Q: What does vdW-DF-C09 give for TiTa2Al9 (Fmmm) (remark: doubtful: it includes the strain energy of another functional's geometry)?
A: The formation energy from the elements is -0.34 eV per atom.

Task: estimate the DFT-PBEsol result for Al₇Ga₂P₃As₆ (Cm, monoclinic) (-3% [100] uniaxial strain).
Answer: calculated lowest direct band-gap energy E_dir 1.527 eV